formula  system  method  remark  result
ZrCp(NMe2)3 adsorbed on bare GaAs(110)  coverage 0.74 per nm², intact  RPBE-D3//r2SCAN+rVV10  the same calculation in r2SCAN+rVV10 missed its lab check  adsorption energy (negative if bound) -1.17 eV
Sn(NMe2)4 adsorbed on Si(100)-(2×1), with one NH2 and one H on each dimer, and every NH2 on the same side of the row  coverage 0.85 per nm², intact  r2SCAN+rVV10  not checked against measurements  adsorption energy (negative if bound) -0.83 eV
Rh(EtCp)(chd) adsorbed on Rh(111) precovered with 7.6 O per nm²  1.57 nm² cell, chd: 1,3-cyclohexadiene  r2SCAN+rVV10//rev-vdW-DF2  the same calculation in rev-vdW-DF2 missed its lab check on clean surfaces; the energy of spin polarization is rev-vdW-DF2's; the layer rearranges into a lower form than its reference; includes a transfer of charge that depends on the cell, and is probably overstated; the layer has a lower arrangement that the search missed; the search may have missed a lower arrangement of the layer; the slab's lower magnetic state isn't used  adsorption energy (negative if bound) -1.42 eV
XeF2 on the hydroxylated (111) surface of cubic bixbyite In2O3, 3.4 bridging OH nm⁻²  coverage 0.56 per nm², intact  RPBE-D3//r2SCAN+rVV10  not checked against measurements; at best metastable, as a reacted form is lower in r2SCAN+rVV10  adsorption energy (negative if bound) -0.49 eV
CH2CHCHCH2-precovered Mo(110) (1.8 CH2CHCHCH2 per nm²) with adsorbed CH3CH2I  1.12 nm² cell  optB88-vdW//rev-vdW-DF2  the same calculation in rev-vdW-DF2 missed its lab check on clean surfaces; the layer has a lower arrangement that the search missed  adsorption energy (negative if bound) -1.25 eV; change in adsorption energy from the clean surface (positive if weaker) 0.15 eV
SiHMe3 adsorbed on bare monoclinic HfO2(001)  coverage 0.95 per nm², intact  r2SCAN+rVV10  not checked against measurements; the surface is metastable, as it has a lower form; at best metastable, as a reacted form is lower in r2SCAN+rVV10  adsorption energy (negative if bound) -1.03 eV
Al(N(CH3)2)2(acac) adsorbed on Al/Cu-terminated η2-CuAl(001) (axes b < c < a)  acac: acetylacetonate  optB88-vdW//rev-vdW-DF2  the same calculation in rev-vdW-DF2 missed its lab check  adsorption energy (negative if bound) -3.43 eV; formation energy (against Al(s), CH4(g), H2O(g), NH3(g) and H2(g)) 2.89 eV
pyridine adsorbed on GaN(10-10), with one NH2 on each top Ga and one H on each top N  coverage 1.01 per nm², intact  r2SCAN+rVV10  not checked against measurements  adsorption energy (negative if bound) -0.50 eV
RuCl2(CO)3* on Cl-precovered Ru(0001), 3.9 Cl nm⁻²  1.02 nm² cell  rev-vdW-DF2  this method missed its lab check on clean surfaces; the layer rearranges into a higher form than its reference, and a lower one may exist  adsorption energy (negative if bound) -4.00 eV
Mo(N(CH3)2)4 adsorbed on Si-terminated tetragonal MoSi2(112) precovered with 19.4 Mo per nm²  1.65 nm² cell  r2SCAN+rVV10//rev-vdW-DF2  the same calculation in rev-vdW-DF2 missed its lab check on clean surfaces  adsorption energy (negative if bound) -5.69 eV
Al/Ni-terminated NiAl(110) precovered with 3.0 (EtCp) per nm², with Al(CH3)2Cl adsorbed  1.64 nm² cell  rev-vdW-DF2  this method missed its lab check on clean surfaces; it may split as it lands  adsorption energy (negative if bound) -0.99 eV
OH adsorbed on hydroxylated monoclinic ZrO2(-111), with 2.3 terminal OH, 2.3 bridging OH and 2.3 H2O per nm²  coverage 0.75 per nm², intact  HSE06-D3//r2SCAN+rVV10  not checked against measurements  adsorption energy (negative if bound) -1.15 eV